Q: What does r²SCAN+rVV10 give for the (10-14) surface plane of calcite-type GaBO3 (against: GaAs)?
A: The IP from the functional used for the slab is 8.51 eV and the electron affinity χ at the slab's level of theory is 3.41 eV.

Q: What does r²SCAN+rVV10 give for the (101) surface plane of CdCl2 [I4_1/amd, no. 141] (against: Si)?
A: The IP from the functional used for the slab is 8.22 eV and the electron affinity χ at the slab's level of theory is 4.58 eV.

Task: estimate the r²SCAN+rVV10 result for the (110) surface plane of ordered AlSb0.5As0.5 [I-42d, no. 122].
Answer: IP from the functional used for the slab 5.30 eV and electron affinity χ at the slab's level of theory 3.78 eV

Q: What does r²SCAN+rVV10 give for the (0001) surface plane of ThBi2O4S [R-3m, no. 166] (against: water)?
A: The IP from the functional used for the slab is 6.67 eV and the electron affinity χ at the slab's level of theory is 4.04 eV.

Task: estimate the r²SCAN+rVV10 result for the (101) surface plane of ThTeF2 [P4/nmm, no. 129].
Answer: IP from the functional used for the slab 6.15 eV and electron affinity χ at the slab's level of theory 4.12 eV

Q: What does r²SCAN+rVV10 give for the (001) surface plane of Th2COF2 [P2/m, no. 10]?
A: The IP from the functional used for the slab is 3.24 eV and the electron affinity χ at the slab's level of theory is 1.49 eV.